Fe2CuAgO4 (P-6m2, #187); PBEsol (remark: doubtful: it relaxed to a cell whose proportions differ from the given one's by over 8%); density of states within about 0.2 eV of the Fermi level: 0.859 states/eV per atom; spin polarisation near the Fermi level: -90.99 %; largest spin moment on one atom: 1.027 μB
α-AgSbS2 (C2/c), started as C2/c; r2SCAN; formation energy: -0.27 eV per atom; vs lab value: AgSbS2 (phase not stated): formation enthalpy = -103 kJ/mol (298 K, EMF)
In2Co2AgAu (P3m1, #156); PET-OMat-S (machine-learned potential); shear modulus (Hill average): 25.95 GPa; Young's modulus (Hill average): 71.72 GPa; elastic constant C11: 162.6 GPa; elastic constant C12: 82.50 GPa; elastic constant C13: 61.86 GPa; elastic constant C33: 173.4 GPa
cesium nitrite (P3_121, #152); HSE06; volume: 20.9 Å³ per atom
Mo2W5Nb (P4_2/mmc, #131); HISS; calculated band gap: 0.00 eV
KNiO6I (P312); PET-OMAD-S (machine-learned potential); shear modulus (Hill average): 28.55 GPa; Young's modulus (Hill average): 73.09 GPa; elastic constant C11: 167.5 GPa; elastic constant C12: 67.45 GPa; elastic constant C13: 20.28 GPa; elastic constant C33: 51.31 GPa
LuScSb (I4/mmm); PBEsol; density: 7.962 g/cm³; mean distance to the nearest neighbour: 3.011 Å; lattice constant a: 4.237 Å; lattice constant c: 15.88 Å; mean distance from the Lu site to its 5 nearest neighbours: 3.055 Å
Co2Ti2SiGe (Pmc2_1, #26), Pmc21 order with 67% unlike pairs; HSE12s; calculated band gap: 0.00 eV
BiTlKH (P3m1, #156); vdW-DF2 (remark: without LO-TO splitting); highest zone-center phonon: 1006 cm⁻¹
Mg3La3Pt2Pd (P-62m), -0.5% biaxial strain in the (0001) plane; PBEsol; density of states within about 0.2 eV of the Fermi level: 0.720 states/eV per atom; energy relative to the unstrained cell: 0.292 meV/atom; mean in-plane stress, positive in tension: -0.401 GPa
Pt2AsN3 (P2_1, #4); LDA (remark: doubtful: it includes the strain energy of another functional's geometry); formation energy: 0.05 eV per atom
MgGaAlSe3Te (P1); HSE06; calculated band gap: 3.00 eV
NiPt2Mn3Fe2 (Amm2, #38); PET-OMat-S (machine-learned potential) (remark: doubtful: it relaxed to a cell whose proportions differ from the given one's by over 8%); lowest optical phonon at the zone centre (negative if imaginary): 102.6 cm⁻¹
ordered Sr0.25Ca0.75Au (P3m1, #156); PBEsol; volume: 28.9 Å³ per atom
Mn5WTi4 (P4/mmm, #123); PET-OMat-S (machine-learned potential); shear modulus (Hill average): 71.96 GPa; Young's modulus (Hill average): 190.4 GPa; elastic constant C11: 332.1 GPa; elastic constant C12: 111.9 GPa; elastic constant C13: 103.4 GPa; elastic constant C33: 313.4 GPa
Cu4Pd8Sc3Y (Immm, #71); r2SCAN; longest distance from Cu to its first shell of neighbours: 2.951 Å